First-principles data

| Crystal | Space group | System | Method | Result |
|---|---|---|---|---|
| Hg3As4O12I2 | P-1 | - | r²SCAN+rVV10 | density 6.75 g/cm³; energy above competing phases 17 meV/atom; cohesive energy 3.49 eV/atom |
| Sc<sub>2</sub>Cu<sub>2</sub>Ag | No. 139 | (105) slab | DFT-r2SCAN | surface energy 1.45 J/m² |
| Mg4Mo6O15 | Fmm2 | - | DFT-r2SCAN | magnetic moment 0.00 μB per atom |
| Ge3SiO8 | P-4 | - | DFT-r2SCAN | formation energy -2.05 eV per atom |